Simulation summary

1. Ni2RuPt (space group I-4m2): r2SCAN meta-GGA Weiss temperature θW 141 K
2. Sr2CuRh3O8 (space group Cm): r2SCAN+U Weiss temperature θW 37 K